Calculated properties

aluminum oxide (Al$_2$O$_3$) [R3m, #160], (0001) biaxial strain, ε = -3% by DFT-r2SCAN → lowest optical-branch frequency at the BZ center (negative for an imaginary mode) 203.6 cm⁻¹
Sn$_2$PbBaO$_6$ [P4/mmm, #123] by DFT-PBEsol (remark: doubtful) → orientationally averaged effective hole mass (harmonic average) 1.415 m_e